At the PBE+D3(BJ) level, SnReS2Te2 [P-6m2, #187] shows a density of 7.568 g/cm³, a mean distance to the nearest neighbour of 2.666 Å, a lattice constant a of 3.599 Å, a lattice constant c of 12.21 Å and a mean distance from the Sn site to its 6 nearest neighbours of 2.641 Å. According to PBE+D3(BJ), ordered Hf0.5Zr0.5S2 [P2/m, #10] (sheared by +4.5% between the [010] and [100] axes) (remark: doubtful) has a static permittivity of 34.3. According to rev-vdW-DF2, CdGeS2 [I4/mcm, #140] has a volume of 25.9 Å³ per atom. According to SevenNet-0+D3(BJ) (machine-learned potential), Hf2SiGeO8 [Imm2, #44] (remark: without LO-TO splitting) has a top optical phonon of 858 cm⁻¹.